First-principles data

crystal, symmetry, theory, volume per atom [Å³ per atom]
Ba2SeS3, P1, r2SCAN+rVV10, 30.2
Ge(NH3)Br2, Cm, r2SCAN+rVV10, 18.1
BaPaO3, Pm-3m, r²SCAN, 18.1
LiPdH, I4122, r²SCAN, 10.7
Li3IrAl4, R3m, r²SCAN, 14.5
LaCo4B4, P42/n, r²SCAN, 10.7
SrMg2Sn2, I4/mmm, r²SCAN, 28.2
Sc6Sn5, Ibam, r²SCAN, 23.4
La3Ac3B2N7, Cm, r2SCAN+rVV10, 16.7
ZrI, P-3m1, rev-vdW-DF2, 28.6
ZnMoO4·H2O, P-1, r²SCAN, 11.7
LiAgSb, F-43m, r²SCAN, 22.4